First-principles data

compound	symmetry	system	theory	remark	result	experiment
LiScRhSb	No. 216	neutral rhodium-on-lithium antisite defect (RhLi), 64-atom host supercell	hybrid DFT (HSE06)	-	net spin moment of the cell 2 μB; largest spin moment on one atom 0.935 μB	-
In4GaAlAs6	No. 21	-	optB86b-vdW	-	calculated gap between filled and empty levels 0.000 eV	-
In5GaTeSe5	No. 156	substitutional germanium impurity at the gallium site (GeGa), 1-in-4 replacement	HISS	-	calculated gap between filled and empty levels 0.000 eV	-
TaNb3As2P2	Cm	-	DFT-PBEsol	-	volume 16 Å³ per atom	-
stannite copper zinc germanium selenide	No. 121	-	HISS	-	calculated gap between filled and empty levels 1.424 eV	-
ZrSi2 (zirconium disilicide)	No. 15	-	rev-vdW-DF2	-	density of states within about 0.4 eV of the Fermi level 0.279 states/eV per atom	-
HfZrAuAg	No. 99	neutral zirconium-on-hafnium antisite defect (ZrHf), pure-element reservoirs, 32-atom supercell	SevenNet-0 (machine-learned potential)	-	formation energy 0.2 eV	-
BaRhPtIn2	No. 129	(100)-oriented surface, thickness t = 7.0 Å	DFT (r2SCAN)	-	surface energy 0.9 J/m²	-
Fe3Pt2Pd	No. 123	-	DFT (r2SCAN)	doubtful: it includes the strain energy of another functional's geometry	formation energy -0.3 eV per atom	-
rhombohedral perovskite lanthanum gallate	-	substitutional strontium impurity at the lanthanum site (SrLa), 1-in-8 replacement	DFT (LDA)	doubtful	net spin moment of the cell 0.012 μB; largest spin moment on one atom 0.001 μB	-
CuZrP2	P4/nmm	Co substituting for Cu, 1 in 8	hybrid DFT (HSE06)	-	density of states within about 0.4 eV of the Fermi level 0.218 states/eV per atom	-
La12AsPS10	No. 12	-	DFT (r2SCAN)	-	formation energy -2.4 eV per atom	-
UMn4P2	P42/mnm	-	hybrid DFT (HSE06)	-	calculated band gap 0.0 eV	-
ilmenite cadmium metastannate	No. 148	substitutional indium impurity at the tin site (InSn), 1-in-8 replacement	M06-SX	-	calculated widest gap near the Fermi level 2.477 eV; calculated gap between filled and empty levels 0.000 eV; net spin moment of the cell 1 μB; largest spin moment on one atom 0.128 μB	undoped CdSnO3 (ilmenite, R-3): band gap = 3.07 eV
ordered Sn0.25Si0.75	No. 44	(010)-oriented surface, 6.6-Å-thick slab passivated with hydrogen	DFT-PBEsol	-	calculated band gap 0.6 eV	-
Nb5Ge	No. 65	(010)-oriented surface, thickness t = 6.8 Å	DFT (r2SCAN)	-	mean distance to the nearest neighbour 2.783 Å; distance between the film's outermost nuclei 4.356 Å; shortest distance between two atoms 2.779 Å	-
Ga2AlB2P5	No. 8	-	DFT-PBEsol	-	electron effective mass 0.34 electron masses	-
Sr2Bi2O2Te3	No. 12	(010)-oriented surface, thickness t = 4.2 Å	HISS+SOC	-	ionization energy 5.4 eV	-
Nb3MoCN2	No. 71	(100)-oriented surface, thickness t = 8.7 Å	WC	-	calculated band gap 0.0 eV	-
2H-silver	-	substitutional niobium impurity (NbAg), 1-in-36 replacement	mBEEF	doubtful: it includes the strain energy of another functional's geometry	substitution energy 2.0 eV	-
VAlF5	No. 71	(001)-oriented surface, thickness t = 7.6 Å	hybrid DFT (HSE06)	-	ionization energy 8.0 eV	-
Mg6InAl	P4/mmm	Mn substituting for Mg (next to 4 In and 8 Mg), 1 in 24	r2SCAN+rVV10	-	substitution energy 0.3 eV	-
In2AlPSb2	No. 156	substitutional cadmium impurity at the indium site (CdIn) (site 3 of 4), 1-in-16 replacement	DFT (LDA)	doubtful	net spin moment of the cell 0.344 μB; largest spin moment on one atom 0.074 μB	-
L12 Ni3Ge	-	substitutional manganese impurity at the germanium site (MnGe), 1-in-8 replacement	MACE-MPA-0 (machine-learned potential)	-	substitution energy 0.7 eV	-